{"formula": "GaSeTe", "sg": "P1", "xc": "PBEsol", "remark": "doubtful", "one-third of the trace of the high-frequency dielectric tensor": 17.59, "isotropically averaged refractive index n(λ → ∞)": 4.194}
{"formula": "zirconium oxide", "sg": "Pbcn", "xc": "r²SCAN", "E_form [eV atom⁻¹]": -3.8, "expt.": "ZrO2 (phase not stated): formation enthalpy -1100 kJ/mol (298 K)"}
{"formula": "C₁₈H₁₆O₄S₂", "sg": "P2₁/c", "case": "at 4 GPa", "xc": "optB86b-vdW", "remark": "doubtful", "electron effective mass [m0]": 5.91}
{"formula": "W-Pt-Ag compound WPt₄Ag₃", "sg": "I4/mmm", "xc": "PBEsol", "incompressibility [GPa]": 205}
{"formula": "W-Mo-Co compound W₂MoCo₃", "sg": "Pmm2", "case": "(010) plane strained biaxially by +2.4%", "xc": "HSE06", "calculated band gap [eV]": 0.0}
{"formula": "Ga3BP4", "sg": "P-4m2", "case": "Pmm2 order", "xc": "PBEsol", "mean atomic volume [Å³/atom]": 18}
{"formula": "Ag2Sc2Te3Se", "sg": "Pc", "case": "on the lattice of Ag2In2Te3Se", "xc": "HSE06", "calculated band gap [eV]": 2.4}
{"formula": "Mg-Ga compound MgGa", "sg": "C2/m", "case": "+0.8% axial strain in the [001] direction", "xc": "PBEsol", "density of states within about 0.2 eV of the Fermi energy [states/eV per atom]": 0.381, "mean Fermi velocity ⟨v_F⟩ [10⁵ m/s]": 10.72, "tension-positive uniaxial stress [GPa]": 0.632}
{"formula": "Ir-Ni-Cu compound Ir₃Ni₂Cu", "sg": "P3m1", "xc": "TM", "remark": "doubtful: it includes the strain energy of another functional's geometry", "E_form [eV atom⁻¹]": 0.1}
{"formula": "platinum niobium sulfide PtNb₂S₆", "sg": "C2/m", "case": "(001) plane strained biaxially by +2.4%", "xc": "rev-vdW-DF2", "density of states within about 0.2 eV of the Fermi energy [states/eV per atom]": 0.145, "energy difference ΔE with respect to the unstrained lattice [meV atom⁻¹]": 7.065, "avg. in-plane stress (+ = tension) [GPa]": 2.555}
{"formula": "Hf-Pd-Ag compound HfPdAg", "sg": "I4mm", "case": "+1% [110] uniaxial strain, lateral dimensions fixed", "xc": "CHGNet 0.3.0 (machine-learned potential)", "energy difference ΔE with respect to the unstrained lattice [meV atom⁻¹]": 1.054, "tension-positive uniaxial stress [GPa]": 1.825}
{"formula": "manganese niobium platinum carbide Mn₄NbPtC₂", "sg": "Immm", "xc": "MACE-MPA-0 (machine-learned potential)", "remark": "without LO-TO splitting", "maximum zone-center phonon frequency (no LO-TO splitting) [cm^-1]": 495}